Simulation summary

Within r2SCAN+rVV10, RbLiBe2F6 (space group P1) is found to have a volume per atom of 12.8 Å³/atom.